α-quartz SiO₂ (P3₂21, No. 154) | DFT (r2SCAN) | magnetization M 0.00 μ_B/atom